Calculated properties

With PET-OMat-S (machine-learned potential), we obtain for the (11-20) surface of CaGaAl2As (P3m1, No. 156) (d_slab = 6.3 Å) a surface energy of 0.65 J/m2. With PBE, we obtain for Hf substituting for Zr in ZrWC (P3m1) (1 in 9) a lattice constant a of 3.142 Å, a lattice constant c of 5.075 Å, a mean distance from the doped site to its 3 nearest neighbours of 2.271 Å and a change in volume per atom of -0.275 %. Calculations on the (11-20) surface of CdZnSeTe (R3m, No. 160) (d_slab = 6.4 Å) with PBE+D3 yield a surface energy of 0.48 J/m2. Calculations on Zn4TeSe2O (P-42m, No. 111) with MACE-MPA-0 (machine-learned potential) yield a bulk modulus of 61 GPa.